Computed values

We ran HSE06-D3(BJ)//r²SCAN+rVV10 with a CCSD(T) cluster correction on the etch step (*N)2Si(OH)2 + H2O(g) + H2O(g) → (*N)Si(OH)3 + *NH + H2O(g) (H2O breaking the Si-N back bond, with a second H2O as the proton's relay; once the site has reacted with 1 H2O) on β-Si3N4(10-10) (NH2: 4.5 nm⁻², NH: 4.5 nm⁻²) (1.32 nm² supercell) (remark: r2SCAN+rVV10 missed its lab check on barriers) and found that its activation energy from the adsorbed state is 2.85 eV, its transition-state energy relative to the separated reactants is 1.54 eV and its reverse barrier from the adsorbed products is 2.19 eV. We ran DFT-HSE06 on the zirconium-titanium pair (Zr_Al–Ti_Al) in w-aluminium nitride (charge -1, spin 1/2, about Cs symmetry, nucleus: Al with 4 N at 1.80 to 1.91 Å, 3.19 Å from the atom with the most spin, mean of 2 alike) (remark: the ground state is unsure; the isotropic part lacks core polarization) and found that its isotropic component of the aluminum-27 hyperfine interaction is 22.7 MHz and its b(²⁷Al) = (A∥ − A_iso)/2 is 1.44 MHz. When an uncharged 180° domain wall in an SnS-type monolayer of Ge2STe (Ge and S above, Ge and Te below) (started between two rows, two walls per 10 cells) is calculated with DFT (LDA) (remark: not checked against measurements; the wall may be at a saddle, and functionals differ widely), the domain wall formation energy (< 0 when stripe domains are lower in energy) is 56.78 meV/Å, the DW thickness via the steepest gradient between neighbouring rows is 4.4 angstrom and the ratio of the peak polar displacement between domain walls to that of the monodomain layer is 0.99. When interstitial H near the interface of orthorhombic Hf0.5Zr0.5O2(100) on amorphous Al2O3 (0.9 Å into the orthorhombic Hf0.5Zr0.5O2 from interface 2, bonded to 1 O at charge +1, bonded to 1 Al + 1 Hf + 1 Zr at charge -1) is calculated with DFT-HSE06 (remark: one site in one model; the H stays a proton, with its electrons on the stack's own atoms; this method missed its lab check), the isotropic part of the 91Zr hyperfine tensor at the atom with the largest spin, charge state 0 is 20.3 MHz. We ran one-shot HSE06 on r²SCAN+rVV10 orbitals and geometries on a vacuum-separated Hf0.5Zr0.5O2 (101) slab containing 6 cation planes and constructed from the tetragonal structure (space group P42/nmc) (indexed on a 3.6 × 3.6 × 5.2 Å cell, Hf and Zr in alternate planes, 1×2 cell, bare, doped with 2 Y for Hf and 1 O vacancy per 90 Å² cell, dopants in the middle layers) (remark: not checked against measurements) and found that its dopant formation energy with bixbyite Y2O3 as source and monoclinic HfO2 as sink is -0.231 eV per Y. We ran DFT-r2SCAN on a Zn atom (bonded to 5 O; 2.54 Å from the defect) at interstitial H (charge +1; as a hydroxyl; nearest metals Ga at 2.3 Å, Zn at 2.4 Å, Zn at 2.5 Å, Zn at 2.7 Å and Ga at 2.9 Å) in amorphous In-Ga-Zn oxide (In:Ga:Zn = 1:3:2) (remark: such values missed their lab check; a learned potential made the glass; includes a lasting rearrangement of the glass) and found that its electric quadrupole interaction constant C_Q(⁶⁷Zn) is -16.2 MHz and its quadrupole asymmetry parameter η is 0.51. When an N atom (in C6H18N3Zr; bonded to 2 C and Zr; one of 2 alike) of the adsorbed product of the step O-H* + Zr(NMe2)4 → O-Zr(NMe2)3* + HNMe2 on chlorinated α-Al2O3(0001), with 5.1 terminal Cl and 5.1 bridging OH per nm² (adsorbed at an areal density of 0.73/nm²) is calculated with HSE06 ΔSCF on r²SCAN+rVV10 geometries (remark: not checked against measurements; the product may have lower forms), the ΔEb(N 1s) vs. gas-phase Zr[N(CH3)2]4 (N bonded to 2 C and Zr) is 2.07 eV. We ran r²SCAN with HSE06 band edges on a hafnium-for-zirconium substitution (Hf_Zr) in zirconium oxide (space group P42/nmc) (remark: a further charge may be stable) and found that its sole stable charge state is 0.00 e. When the gas-phase insertion Al(CH3)3 + SiHCl → Al(SiHClCH3)(CH3)2 is calculated with ωB97M-V//ωB97X-D3(BJ) (remark: an atom bridges the metal and another atom in the product), the ΔHr(T = 298 K) is -180.9 kJ/mol, the reaction Gibbs free energy (T = 100 °C, p = 1 bar) is -119.5 kJ/mol, the reaction Gibbs free energy (T = 200 °C, p = 1 bar) is -103.2 kJ/mol, the reaction Gibbs free energy (T = 300 °C, p = 1 bar) is -87.1 kJ/mol and the reaction Gibbs free energy (T = 400 °C, p = 1 bar) is -71.2 kJ/mol. We ran optB88-vdW//rev-vdW-DF2 on SiHCl3* → SiHCl2* + Cl* on Co/Si-terminated CoSi(100) with 3.4 preadsorbed CO per nm² (1.17 nm² surface supercell) (remark: not checked against measurements; an adsorbed state may be short-lived) and found that its reaction energy for separately adsorbed reactants and products is -0.26 eV. We ran r²SCAN on r²SCAN+rVV10 geometries on the reaction In-O + HF → In-F + H-O of one molecule with one In-O bond in InGaZnO4 glass (typical site, 2.15 Å In–O bond between the attacked In (bonded to 5 O) and the leaving O (bonded to 1 Ga, 1 Zn and 2 In, at 105°, 106° and 120° to the bond)) (remark: the same calculation in r2SCAN+rVV10 missed its lab check on reaction energies; a learned potential made the glass; other bonds change too; the search is unsure in glasses with a metal; the molecule falls apart with no barrier; the attacked bond doesn't fully break) and found that its ΔEr with respect to the isolated gas molecule and the empty glass host (exothermic if < 0) is 0.27 eV. We ran B3LYP-D4/C-PCM on the fourth transition state in the aqueous cleavage of the Si-N bond of Si(OSiH3)(NH2)2-NHSiH3 (a cluster model of silicon oxynitride) by two HF (3 further explicit waters, etchant at 1 mol/L, its parts already together, associative path; at this point: 2 H transfers) and found that its r(Si–N_leaving) is 1.783 angstrom and its imaginary frequency (absolute value) is 574 cm-1. When the reaction Al(C2H5)3* → Al(C2H5)2* + C2H5* on Al/Ru-terminated RuAl(110) is calculated with optB88-vdW//rev-vdW-DF2 (remark: this method puts whole depositions too far uphill), the reaction energy for separately adsorbed reactants and products is -0.17 eV. We ran DFT-HSE06 on a vacancy of Ga in zinc-blende GaSb (space group F-43m) (net spin 1 μB at charge -2 and 0 μB at charge -3) (remark: such barriers missed their lab check, and real ones can be far lower) and found that its classical electron capture barrier at charge -2 from the configuration coordinate diagram is 0.11 eV, its non-radiative electron-capture barrier by Marcus theory, starting from charge state -2 is 0.21 eV and its activation barrier for capture of a hole at charge -3, Marcus model is 0.50 eV. When the reaction SiMe3(NMe2) → SiMe3* + NMe2* (dissociative adsorption) on adsorbate-free Ni(111) (surface cell area 0.83 nm²) is calculated with RPBE//r²SCAN+rVV10 (remark: not checked against measurements; other bonds change too), the energy of the product relative to the separated reactants is 1.11 eV. We ran LDA on r²SCAN+rVV10 geometries on a free-standing Hf0.5Zr0.5O2 slab (parent phase: monoclinic P21/c, orientation: (001), cation layers: 6) (layer-ordered Hf/Zr, (2×1) surface cell, no adsorbates, 2 Ga on Hf sites with 1 O vacancy per 53 Å² cell, dopants in the first cation layer on the face with the lower pre-doping vacuum level) (remark: the same calculation in r2SCAN+rVV10 missed its lab check; the doped film is only metastable with the dopants in the middle) and found that its energy change on moving Ga from the film's middle to the site, negative if favorable is -1.086 eV per Ga.